Simulation summary

formula	symmetry	system	theory	substitutional energy [eV]
BGe2Hf6	P31m	Ta replacing Hf (14-fold site), sublattice concentration 1/18	r2SCAN	-0.03
InPd3	Pm-3m	Co replacing Pd, sublattice concentration 1/24	r2SCAN	0.56
La4Pt3Cu	Pmm2	Pd substituting for Pt (site 3 of 3), 1 in 12	PET-MAD-S 1.6 (machine-learned potential)	0.89
Bi2RuZr6	P31m	Hf replacing Zr (14-fold site), sublattice concentration 1/18	HSE06	0.07